Calculated properties

* Si(100)-(2×1), with one OH and one H on each dimer, and every OH on the same side of the row, Cl atom (bonded to Al; accepting an H bond from O) of intact adsorbed AlMe2Cl, coverage 0.85 per nm²: HSE06 ΔSCF on r²SCAN+rVV10 geometries (remark: not checked against measurements) core-level Cl 2p3/2 binding-energy shift (relative to Cl bonded to Al in gaseous AlMe2Cl) -2.19 eV
* amorphous HfO2 bearing 6.7 OH groups per square nanometer, Cl atom (in Cl5Si2; bonded to Si; one of 5 alike) of reacted Si2Cl6 (split into Cl5Si2 (on O) and Cl (with no bond to the surface)), coverage 0.84 per nm²: HSE06 ΔSCF on r²SCAN+rVV10 geometries (remark: not checked against measurements; one small patch, and a learned potential made the glass; other products may be lower) Cl 2p3/2 core-level shift (CLS) from the line of Cl bound to Si in gas-phase Si2Cl6 -1.70 eV
* amorphous Al2O3 bearing 7.2 OH groups per square nanometer, Cl atom (bonded to Nb; one of 5 alike) of intact adsorbed NbCl5, coverage 0.90 per nm²: PBEsol ΔSCF on r²SCAN+rVV10 geometries (remark: not checked against measurements; one small patch, and a learned potential made the glass; the surface is metastable, as it has a lower form) Cl 2p3/2 core-level shift relative to Cl bonded to Nb in gas-phase NbCl5 (heavy-atom neighbor at 2.32 Å) -1.46 eV
* amorphous SiO2 bearing 4.1 OH groups per square nanometer, Cl atom (in Cl2Si; bonded to Si; one of 2 alike) of reacted SiCl2 (inserted into a surface Si-O bond), coverage 0.69 per nm²: r²SCAN ΔSCF on r²SCAN+rVV10 geometries (remark: not checked against measurements; one small patch, and a learned potential made the glass; the surface is metastable, as it has a lower form; other products may be lower) Cl 2p3/2 core-level shift (CLS) from the line of Cl bound to Si in gas-phase SiCl2 -0.61 eV, Cl 2p3/2 initial-state shift vs. Si-bound Cl in SiCl2(g) 0.14 eV, Cl 2p3/2 final-state shift (screening part only) vs. Si-bonded Cl in SiCl2(g) -0.75 eV
* bare, unpassivated NiSi(010) (space group No. 62, Pnma setting, b shortest), Cl atom (bonded to Zr, and to Si of the surface) of intact adsorbed ZrCl4, coverage 0.89 per nm²: PBEsol ΔSCF on r²SCAN+rVV10 geometries (remark: not checked against measurements; the thin slab distorts; the surface is metastable, as it has a lower form; a bond of the surface opens) Cl 2p3/2 XPS chemical shift referenced to Cl bonded to Zr in the free ZrCl4 molecule after addition of the adsorbate-free surface's work function -2.00 eV
* bare Ru(0001) surface, Cl atom (in Cl2Ti; bonded to Ti, and to Ru of the surface; one of 2 alike) of the adsorbed product of the step TiCl3* → TiCl2* + Cl* (earlier: TiCl4 dissociates at its bond to Cl), coverage 0.99 per nm²: RPBE ΔSCF on r²SCAN+rVV10 geometries (remark: not checked against measurements; the product may have lower forms) Cl 2p3/2 XPS chemical shift referenced to Cl bonded to Ti in the free TiCl4 molecule after addition of the adsorbate-free surface's work function -2.36 eV
* Mo(110), with half a layer of O in threefold hollows (2×1), Cl atom (bonded to Ta, and to 2 Mo of the surface; one of 2 alike) of intact adsorbed TaCl5, coverage 0.89 per nm²: PBEsol ΔSCF on r²SCAN+rVV10 geometries (remark: not checked against measurements; at best metastable, as a reacted form is lower) Cl 2p3/2 binding energy shift relative to Cl bonded to Ta in gas-phase TaCl5 (2.32 Å from its heavy neighbor), with the adsorbate-free surface's work function added -1.48 eV
* bare Ir(111) surface, Cl atom (bonded to 3 Ir of the surface) of the adsorbed product of the step BCl3 → BCl2* + Cl*, coverage 0.98 per nm²: r²SCAN ΔSCF on r²SCAN+rVV10 geometries (remark: not checked against measurements; the product may have lower forms) Cl 2p3/2 XPS chemical shift referenced to Cl bonded to B in the free BCl3 molecule after addition of the adsorbate-free surface's work function -2.57 eV, initial-state component of the Cl 2p3/2 binding energy shift with respect to Cl bound to B in gaseous BCl3, vacuum-referenced by adding the adsorbate-free surface's work function 1.32 eV, final-state relaxation contribution to the Cl 2p3/2 chemical shift from chlorine bonded to boron in the free BCl3 molecule, vacuum-referenced by adding the adsorbate-free surface's work function -3.89 eV
* bare RuAl(110), Cl atom (in Cl2Si; bonded to Si; one of 2 alike) of reacted Si2Cl6 (split into Cl3Si2 (on Ru) and 3 × Cl (on Al and Ru)), coverage 1.00 per nm²: RPBE ΔSCF on r²SCAN+rVV10 geometries (remark: not checked against measurements; other products may be lower) Cl 2p3/2 XPS chemical shift referenced to Cl bonded to Si in the free Si2Cl6 molecule after addition of the adsorbate-free surface's work function -3.00 eV
* clean (0001) surface of β-Si3N4, Cl atom (in BCl2; bonded to B, and to Si of the surface) of reacted BCl3 (split into BCl2 (on N and Si) and Cl (on Si)), coverage 0.67 per nm²: PBEsol ΔSCF on r²SCAN+rVV10 geometries (remark: not checked against measurements; the surface is metastable, as it has a lower form; other products may be lower) Cl 2p3/2 core-level shift (CLS) from the line of Cl bound to B in gas-phase BCl3 -0.04 eV
* AlN(10-10) with one OH on each surface Al atom and one H on each surface N atom, Cl atom (in Cl3Hf; bonded to Hf; one of 3 alike) of the adsorbed product of the step O-H* + HfCl4 → O-HfCl3* + HCl, coverage 1.08 per nm²: HSE06 ΔSCF on r²SCAN+rVV10 geometries (remark: not checked against measurements; the surface is metastable, as it has a lower form; the product may have lower forms) Cl 2p3/2 core-level shift (CLS) from the line of Cl bound to Hf in gas-phase HfCl4 -2.65 eV
* bare Rh(111) surface, Cl atom (bonded to Nb) of intact adsorbed NbCl5, coverage 1.01 per nm²: PBEsol ΔSCF on r²SCAN+rVV10 geometries (remark: not checked against measurements; at best metastable, as a reacted form is lower; a charge-transfer final state, so the main line may lie higher) Cl 2p3/2 binding energy shift relative to Cl bonded to Nb in gas-phase NbCl5 (2.27 Å from its heavy neighbor), with the adsorbate-free surface's work function added -3.22 eV